DFT results

| Formula | Symmetry | System | Theory | Remark | Isotropic component of the aluminum-27 hyperfine interaction [MHz] | ²⁷Al anisotropic hyperfine constant b (A∥ = a + 2b) [MHz] |
|---|---|---|---|---|---|---|
| alpha-aluminium oxide | R-3c, rhombohedral | P substituting for Al, charge -1, spin 1/2, about C3 symmetry, nucleus: Al with 6 O at 1.84 to 1.98 Å, 3.19 Å from the atom with the most spin, mean of 3 alike | PBEsol on HSE06 geometries | the isotropic part lacks core polarization | 1.46 | 0.66 |